## PbBaFr2F6 (R3, no. 146)
r2SCAN+SOC results
enthalpy of mixing ΔH_mix from the R3c end members FrPbF3 and FrBaF3: 5.946 meV/atom